Crystal & Space group & Theory & Result \\
\hline
Sr2Ni2Zn15 & R-3m & r²SCAN & Sr 4d partial density of states at the Fermi level per eV per Sr atom 0.67; Ni 3d partial density of states at the Fermi level per eV per Ni atom 0.57; Zn 3d partial density of states at the Fermi level per eV per Zn atom 0.007 \\
Cr3Co3B4 & Amm2 & r²SCAN & Cr 3d partial density of states at the Fermi level per eV per Cr atom 0.79; Co 3d partial density of states at the Fermi level per eV per Co atom 0.83; B 2p partial density of states at the Fermi level per eV per B atom 0.12 \\
La5Mg & P-62m & r²SCAN & La 5d partial density of states at the Fermi level per eV per La atom 1.34; La 4f partial density of states at the Fermi level per eV per La atom 0.14 \\
LaAgZnIn & F-43m & r²SCAN & La 5d partial density of states at the Fermi level per eV per La atom 0.57; La 4f partial density of states at the Fermi level per eV per La atom 0.17; Ag 4d partial density of states at the Fermi level per eV per Ag atom 0.034; Zn 3d partial density of states at the Fermi level per eV per Zn atom 0.007; In 5s partial density of states at the Fermi level per eV per In atom 0.10; In 5p partial density of states at the Fermi level per eV per In atom 0.35 \\
MoNi$_{12}$Cu$_3$ & P4/mmm & r²SCAN & Mo 4d partial density of states at the Fermi level per eV per Mo atom 0.94; Ni 3d partial density of states at the Fermi level per eV per Ni atom 0.78; Cu 3d partial density of states at the Fermi level per eV per Cu atom 0.27 \\
fluorite-type AuGa$_2$ & - & r²SCAN & Au 5d partial density of states at the Fermi level per eV per Au atom 0.073; Ga 4s partial density of states at the Fermi level per eV per Ga atom 0.074; Ga 4p partial density of states at the Fermi level per eV per Ga atom 0.28 \\
LaCoP & I4$_1$md & r²SCAN & La 5d partial density of states at the Fermi level per eV per La atom 0.15; La 4f partial density of states at the Fermi level per eV per La atom 0.031; Co 3d partial density of states at the Fermi level per eV per Co atom 0.41; P 3p partial density of states at the Fermi level per eV per P atom 0.039 \\
Fe$_4$RhAl$_5$ & Pmmm & r²SCAN & Fe 3d partial density of states at the Fermi level per eV per Fe atom 0.40; Rh 4d partial density of states at the Fermi level per eV per Rh atom 0.45; Al 3p partial density of states at the Fermi level per eV per Al atom 0.12 \\
BaMgSn$_3$ & I4mm & r²SCAN & Ba 5d partial density of states at the Fermi level per eV per Ba atom 0.25; Sn 5s partial density of states at the Fermi level per eV per Sn atom 0.061; Sn 5p partial density of states at the Fermi level per eV per Sn atom 0.43 \\
Nb3V8Ru & R3m & r²SCAN & Nb 4d partial density of states at the Fermi level per eV per Nb atom 0.42; V 3d partial density of states at the Fermi level per eV per V atom 0.54; Ru 4d partial density of states at the Fermi level per eV per Ru atom 0.59 \\
La$_6$BiSb$_3$Te$_2$ & C2/m & r2SCAN+rVV10 & Te 5s partial density of states at the Fermi level per eV per Te atom 0.002; Te 5p partial density of states at the Fermi level per eV per Te atom 0.058 \\
Sc$_2$Hf$_5$Zr$_4$ & C2/m & r²SCAN & Sc 3d partial density of states at the Fermi level per eV per Sc atom 1.13; Hf 5d partial density of states at the Fermi level per eV per Hf atom 1.14; Zr 4d partial density of states at the Fermi level per eV per Zr atom 1.42 \\